DFT results

When Li2SbNbO6 (space group #148) (+0.75% [0001] uniaxial strain) is calculated with WC, the calculated smallest direct gap is 3.321 eV.
We ran DFT (r2SCAN) on ordered ZnS0.6Se0.4 (space group #8) and found that its calculated smallest direct gap is 2.161 eV.